When I4/mmm RbAgO(100) on I-42d CuInS2(103) is calculated with r²SCAN+rVV10 with HSE06 band edges, the VBO (film relative to the substrate) is -0.343 eV and the CBO (film relative to the substrate) is 1.35 eV. We ran HSE06 with spin–orbit coupling on the Si<sub>0.59375</sub>Ge<sub>0.40625</sub>/Si<sub>0.125</sub>Ge<sub>0.875</sub> heterojunction (substrate: Ge<sub>0.90625</sub>Sn<sub>0.09375</sub>(001)) and found that its CBO (second layer relative to the first layer) is 0.489 eV, its VBO (first layer relative to the second layer) is -0.221 eV, its computed bandgap of the first layer is 0.360 eV and its computed bandgap of the second layer is 0.627 eV. We ran r²SCAN+rVV10 with HSE06 band edges on WS2 on In2Se3-tet (remark: this method failed a lab check: barrier for holes) and found that its VBO (bottom layer relative to the top layer) is 0.371 eV. When tetragonal copper gallium diselenide (101) covered by orthorhombic potassium aurate (010) is calculated with r²SCAN+rVV10, the separation work is 0.355 J m⁻², the shortest nearest-neighbor distance across the interface is 2.02 angstrom and the interface dipole potential is -1.95 eV. When tetragonal gadolinium vanadate (100) covered by tetragonal yttrium phosphate (100) is calculated with r²SCAN+rVV10, the separation work is 1.81 J m⁻², the shortest nearest-neighbor distance across the interface is 2.24 angstrom and the interface dipole potential is 0.129 eV. When Pbca ZnSb(010) on Pnnm OsAs2(001) is calculated with r²SCAN+rVV10 with HSE06 band edges, the VBO (film relative to the substrate) is 0.375 eV. When Fm-3m Cu(100) on R-3c NdAlO3(01-12), fit 2 is calculated with r²SCAN+rVV10, the shortest nearest-neighbor distance across the interface is 2.08 angstrom. When monoclinic Ba<sub>3</sub>P<sub>14</sub>(10-1) covered by orthorhombic nickel monosilicide (011), fit 3 is calculated with r²SCAN+rVV10 (remark: this method failed a lab check: work of separation), the separation work is 0.797 J m⁻². When cubic barium oxide (100) covered by tungsten(110) (Im-3m) is calculated with r²SCAN+rVV10, the shortest nearest-neighbor distance across the interface is 1.83 angstrom and the interface dipole potential is 3.13 eV. We ran r²SCAN+rVV10 on cubic niobium monoxide (100) covered by tetragonal indium(001) and found that its separation work is 2.51 J m⁻², its shortest nearest-neighbor distance across the interface is 2.83 angstrom and its work function of the film minus that of the substrate is 1.09 eV. We ran r2SCAN on CoMgSi<sub>2</sub> in Cmcm and found that its net magnetic moment μ is 0.00 Bohr magnetons per atom. We ran r²SCAN+rVV10 on F-43m GaP(100) on Fm-3m LaN(100), fit 2 and found that its separation work is 2.14 J m⁻², its shortest nearest-neighbor distance across the interface is 1.73 angstrom and its interface dipole potential is 3.95 eV. We ran r²SCAN+rVV10 on WSe2 on PtSe2 and found that its binding energy per unit area is 16.1 meV/Å², its interlayer distance is 3.54 angstrom and its interface dipole energy is -0.104 eV. We ran r²SCAN+rVV10 with HSE06 band edges on R-3 ZnSnF6(01-12) on R-3m Sr3P2O8(01-12) and found that its VBO (film relative to the substrate) is -3.11 eV and its CBO (film relative to the substrate) is -4.32 eV. We ran r²SCAN+rVV10 on rhombohedral antimony telluride (0001) covered by cubic sodium oxide (111) and found that its separation work is 0.326 J m⁻², its shortest nearest-neighbor distance across the interface is 3.08 angstrom and its interface dipole potential is -1.47 eV. When I-42d CdSnAs2(110) on F-43m CdSe(110) is calculated with r²SCAN+rVV10 with HSE06 band edges, the VBO (film relative to the substrate) is 0.839 eV and the CBO (film relative to the substrate) is -0.360 eV. We ran r²SCAN+rVV10 with HSE06 band edges on the cubic xenon(110)/tetragonal copper indium sulfide (110) heterointerface and found that its VBO (film relative to the substrate) is -2.65 eV and its CBO (film relative to the substrate) is 3.13 eV. We ran r²SCAN+rVV10 on cubic lanthanum tristannide (100) covered by cubic YNi<sub>2</sub>(110), fit 3 and found that its separation work is 2.82 J m⁻², its shortest nearest-neighbor distance across the interface is 2.56 angstrom and its work function of the film minus that of the substrate is -0.426 eV. When hexagonal ruthenium(0001) covered by hexagonal tantalum disilicide (0001) is calculated with r²SCAN+rVV10, the separation work is 5.61 J m⁻², the shortest nearest-neighbor distance across the interface is 2.49 angstrom and the work function of the film minus that of the substrate is -0.995 eV. We ran r²SCAN+rVV10 on cubic cadmium telluride (110) covered by tetragonal Ti<sub>5</sub>Si<sub>4</sub>(101) and found that its shortest nearest-neighbor distance across the interface is 2.73 angstrom and its interface dipole potential is 0.406 eV. We ran r²SCAN+rVV10 on triclinic CaGe<sub>2</sub>O<sub>5</sub>(10-1) covered by orthorhombic magnesium silicon nitride (010) and found that its separation work is 2.06 J m⁻², its shortest nearest-neighbor distance across the interface is 1.64 angstrom and its interface dipole potential is -1.18 eV. When rhombohedral ZnPtF<sub>6</sub>(01-12) covered by tetragonal magnesium bismuthate (101) is calculated with r²SCAN+rVV10, the separation work is 0.842 J m⁻², the shortest nearest-neighbor distance across the interface is 1.96 angstrom and the interface dipole potential is -1.89 eV. We ran r²SCAN+rVV10 on orthorhombic titanium digermanide (010) covered by cubic sodium(111) and found that its separation work is 1.13 J m⁻², its shortest nearest-neighbor distance across the interface is 2.81 angstrom and its work function of the film minus that of the substrate is -2.04 eV. When hexagonal aluminum nitride (10-10) covered by rhombohedral alumina(01-12) is calculated with r²SCAN+rVV10, the separation work is 1.60 J m⁻², the shortest nearest-neighbor distance across the interface is 1.85 angstrom and the interface dipole potential is -0.115 eV.